Simulation summary

Task: estimate the DFT (PBE) result for Hf2PbSi3N8 (C2).
Answer: hole eff. mass (directional harmonic avg.) 1.872 m_e

Q: What does DFT (PBE) give for the (10-10) face of TlBiTe<sub>2</sub> (thallium bismuth ditelluride) (No. 166) (d<sub>slab</sub> = 4.0 Å)?
A: The average nearest-neighbour interatomic distance is 3.074 Å, the vertical distance between the film's topmost and bottommost nuclei is 4.193 Å and the closest atom–atom distance is 2.847 Å.